r²SCAN+rVV10 predicts that cubic NbCu₇ [Fm3̄m] has a formation energy of 0.24 eV/atom.

r²SCAN gives tetragonal BaMn₂PSb [I4mm] a density of states within about 0.2 eV of the Fermi level of 0.526 states/eV per atom, a spin polarisation near the Fermi level of -16.33 % and a largest spin moment on one atom of 2.317 μB.

r²SCAN predicts that orthorhombic Ba₄NiBiO₈ [Cmmm] has a lattice constant a of 5.818 Å, a lattice constant b of 13.29 Å, a lattice constant c of 5.800 Å, a density of 6.998 g/cm³, a mean distance to the nearest neighbour of 2.205 Å and a shortest distance from O to its first shell of neighbours of 1.962 Å.

DFT-LDA gives tetragonal U₂Pt₂In [P4/mbm] (remark: not the ground state) a density of states within about 0.2 eV of the Fermi level of 2.844 states/eV per atom, a spin polarisation near the Fermi level of 68.03 % and a largest spin moment on one atom of 1.417 μB.

r²SCAN gives pyrite-type MnTe₂ [Pa3̄] a net magnetic moment of 1.65 μB/atom.

N12 predicts that SrLaZn2Si2 [C2/c] has a density of states within about 0.4 eV of the Fermi level of 0.525 states/eV per atom.

r²SCAN predicts that tetragonal YLuSb [P4/nmm] has a density of states within about 0.2 eV of the Fermi level of 0.705 states/eV per atom, a shear modulus (Hill average) of 41.44 GPa, a Young's modulus (Hill average) of 103.4 GPa, an elastic constant C11 of 107.8 GPa, an elastic constant C12 of 56.01 GPa and an elastic constant C13 of 34.02 GPa.

GGA-PBEsol gives tetragonal CaMgNiGa₂ [P4/mmm] (external pressure of 3 GPa) a volume of 18.9 Å³/atom.

CHGNet 0.3.0 (machine-learned potential) predicts that trigonal TaNb₆WC₄ [P3m1] has a volume of 14.0 Å³/atom.

PET-OMAD-S (machine-learned potential) predicts that trigonal ordered Mg₀.₅Zn₀.₅O [P3m1] ([112̄0] axis strained uniaxially by +3%) has an energy relative to the unstrained cell of 3.633 meV/atom and a uniaxial stress, positive in tension of 3.273 GPa.

SevenNet-0 (machine-learned potential) gives TaNiGe [P4/nmm] a volume of 14.5 Å³/atom.

TASK predicts that trigonal Mg₄Zn₄S₇Se [P3m1] (+3% biaxial strain parallel to (101̄0), zero out-of-plane strain) has a calculated smallest direct gap of 3.409 eV.

GGA-PBEsol predicts that orthorhombic IrCo₂Cu₂Al [Imm2] (external pressure of 12 GPa) has a calculated band gap of 0.00 eV.

MS-B86bl gives MnCo4Ga3 [Pmmm] (remark: doubtful: it includes the strain energy of another functional's geometry) a formation energy of -0.32 eV/atom.

SevenNet-l3i5 (machine-learned potential) predicts that orthorhombic Au₉Zn₂Cu [Cmmm] has a lowest optical phonon at the zone centre (negative if imaginary) of 39.63 cm⁻¹.

DFT-LDA predicts that monoclinic AlCu₅ [P2/m] (at the lattice parameters of NiCu₅) has a density of states within about 0.2 eV of the Fermi level of 0.294 states/eV per atom.